DFT results

BaSiZn (I4_1md) by r2SCAN -> mass per unit volume 4.81 g/cm3, E_coh per atom 3.10 eV atom⁻¹, DOS at E_F 0.127 per eV per atom
AlCdSbTe (Pmn2_1) by r2SCAN+rVV10 -> mass per unit volume 5.11 g/cm3, ΔE vs. competing phases 6 meV/atom, E_coh per atom 2.96 eV atom⁻¹